pentatantalum trisilicide (Ta<sub>5</sub>Si<sub>3</sub>) in Fmmm, Pd<sub>Si</sub> center (9-fold site), 1 in 12 by HISS => density of states within about 0.4 eV of the Fermi energy 0.214 states/eV per atom
Ti<sub>2</sub>AgLi<sub>3</sub>K<sub>4</sub>S<sub>8</sub> in P1 by PBEsol (remark: doubtful: the gap is so narrow that the bands may be inverted) => conduction-band effective mass 7.23 m_0
VNbTa<sub>3</sub> in C2/m by vdW-DF2 => density of states within about 0.4 eV of the Fermi energy 1.428 states/eV per atom
SrRhPF in P4/nmm by r²SCAN => unit-cell parameter a 4.044 Å, length of lattice vector c 8.581 Å
Hf<sub>3</sub>Si, (111)-oriented slab, about 7 Å thick, with Ni for the outermost Hf by PBEsol => nearest-neighbor distance averaged over all atoms 2.445 Å, separation of the outermost nuclei along the surface normal 4.267 Å, shortest interatomic distance between a substituted site and the remainder of the film 2.326 Å
nickel stannate (NiSnO<sub>3</sub>) in R-3, (0001) surface plane, 9.2 Å film by r²SCAN => electron affinity 4.63 eV
MoWTa<sub>4</sub>, (110)-oriented slab, about 9 Å thick, with Fe for the outermost W by HSE06 => density of states within about 0.2 eV of the Fermi energy 0.590 states/eV per atom
AuCsTe, (001)-oriented slab, about 14 Å thick by PBEsol => E<sub>vac</sub> − E<sub>VBM</sub> 3.52 eV
CrScS<sub>3</sub> in R-3, Lu<sub>Sc</sub> center, 1 in 6 by optB88-vdW => net spin magnetization integrated over the cell 18 μ_B, largest on-site spin moment 2.975 μ_B
Mg4Al3GaS10 in Cm by MACE-MPA-0+D3(BJ) (machine-learned potential) => bulk modulus B<sub>0</sub> 50 GPa
(010)-oriented Ru<sub>2</sub>Si surface in Pnma, 6.0 Å film by BEEF-vdW => work function Φ 5.04 eV
cubic calcium hexafluorozirconate by HISS => calculated lowest direct bandgap 10.52 eV
GaCd<sub>2</sub>CuTeS<sub>3</sub> in Cm by HSE06 => volume 24.2 A^3/atom
InCo<sub>2</sub>U<sub>2</sub> in P4/mbm, La<sub>U</sub> center, 1 in 12 by r²SCAN => density of states within about 0.4 eV of the Fermi energy 1.504 states/eV per atom
LiCoPO4 in C2/c, neutral O vacancy (3-fold site), 42-atom cell, from the pure elements by HSE06 (remark: doubtful: it includes the strain energy of another functional's geometry) => formation energy E<sub>f</sub> 4.72 eV
GaAlRu<sub>4</sub>La<sub>4</sub> in C2 by PBEsol => density of states within about 0.4 eV of the Fermi energy 0.635 states/eV per atom, G<sub>VRH</sub> 22.92 GPa, VRH Young's modulus 63.69 GPa, frequency of the highest optical mode at Γ in the computed cell 330.9 cm-1, E<sub>mix</sub> (ref. La<sub>2</sub>Ru<sub>2</sub>Al and La<sub>2</sub>Ru<sub>2</sub>Ga, both C2/c) 0.320 meV atom⁻¹, Poisson's ratio (Voigt–Reuss–Hill average) 0.390
RuTa<sub>2</sub> in P-3m1, Pt<sub>Ru</sub> center, 1 in 12 by r2SCAN+SOC (remark: doubtful: it includes the strain energy of another functional's geometry) => energy of substitution 0.38 eV
Sr<sub>3</sub>BSbO<sub>3</sub> in P6<sub>3</sub>/mmc by r²SCAN => unit-cell parameter a 5.345 Å, length of lattice vector c 13.67 Å
TiVFeCo in F-43m by PBEsol+SOC => calculated band-gap energy 0.00 eV
(100)-oriented Pt<sub>2</sub>BaAs<sub>2</sub> surface in I4/mmm, 4.5 Å film by HSEsol => work function Φ 3.70 eV
CoIrLaSi<sub>2</sub> in I-4m2, Zn<sub>Co</sub> center, 1 in 5 by PBEsol => density of states within about 0.4 eV of the Fermi energy 0.586 states/eV per atom
Al<sub>2</sub>Mn<sub>2</sub>YC in P4/mmm, neutral V<sub>Mn</sub> center, 24-atom cell by PBEsol+SOC => density of states within about 0.4 eV of the Fermi energy 0.595 states/eV per atom, net spin magnetization integrated over the cell 7.724 μ_B, largest on-site spin moment 1.898 μ_B, maximum absolute site-resolved orbital moment m<sub>orb</sub> 0.027 μ_B
(100)-oriented Hg<sub>4</sub>CdSTe<sub>4</sub> surface in Imm2, 9.0 Å film by PBEsol => E<sub>vac</sub> − E<sub>VBM</sub> 5.07 eV
KCs<sub>3</sub>Cl<sub>4</sub> in Cmmm, neutral V<sub>Cs</sub> center (site 1 of 2), 32-atom cell by r²SCAN => net spin magnetization integrated over the cell 1 μ_B, largest on-site spin moment 0.103 μ_B